{"formula": "TiN(111)/o-Hf₀.₅Zr₀.₅O₂/TiN(111) heterostructure with extra O at an areal density of 5.6 nm⁻²", "case": "interstitial Cl (1.5 Å into the orthorhombic Hf0.5Zr0.5O2 from the electrode's outer plane that the polarization points towards; nearest its centre are Cl at 0.0 Å, Ti at 2.4 Å and Ti at 2.5 Å) in a stack", "xc": "PBEsol on r2SCAN geometries", "remark": "atoms' shifts narrowly missed their lab check; one small model of the interface; the oxide has a head-to-head domain wall; includes a wider rearrangement of the stack; atoms move off their sites", "initial-state Ti 2p BE with the defect minus that without it, for one atom 2.4 Å from the defect center [eV]": -0.32, "initial-state contribution to the defect-induced Ti 2p binding-energy shift ΔEB of an individual atom 2.5 Å from the defect center (algebraically lower of 2 distinct shifts at that distance) [eV]": -0.39, "defect-induced Ti 2p core-level binding energy shift (initial-state approximation, single atom at 2.5 Å from the defect centre, higher-valued of 2 groups there) [eV]": -0.29, "initial-state ΔBE(Hf 4f) due to the defect (avg. of 2 atoms, 2.6 Å from defect center) [eV]": 0.01, "initial-state contribution to the defect-induced O 1s binding-energy shift ΔEB of an individual atom 2.7 Å from the defect center (algebraically lower of 2 distinct shifts at that distance) [eV]": -0.01, "defect-induced O 1s core-level binding energy shift (initial-state approximation, single atom at 2.7 Å from the defect centre, higher-valued of 2 groups there) [eV]": 0.10}